ωB97X-D3(BJ) run on gaseous Ni(CO)2(NMe3)⁺, doublet, cation of: dicarbonyl(trimethylamine)nickel finished: maximum Hirshfeld spin on an individual carbonyl ligand = 0.03, Hirshfeld spin population on the trimethylamine ligand = 0.05
HSE06-D3(BJ) on r2SCAN+rVV10 geometries run on a bilayer of H-WSTe (S-W-Te from the bottom) on WSe2 midway between AbA BcB and AbA CaC stacking, sites lettered from the bottom, anions in capitals, strained to a common lattice (remark: not checked against measurements) finished: potential step (top vacuum minus bottom vacuum) = 1473.1 mV
r2SCAN+rVV10//rev-vdW-DF2 run on CH3N(C)CH2* + O* → CH3N(C)CH* + OH* on Ni(111) (remark: the same calculation in rev-vdW-DF2 missed its lab check) finished: energy barrier measured from the isolated adsorbed reactants = 1.50 eV
LAK on r2SCAN geometries run on amorphous In-Ga-Zn oxide (In:Ga:Zn = 3:1:1), Zn atom (bonded to 4 O at 1.91 to 2.12 Å), defect-free, quenched sample 4 (remark: such values missed their lab check; a learned potential made the glass) finished: C_Q(⁶⁷Zn) = 25.4 MHz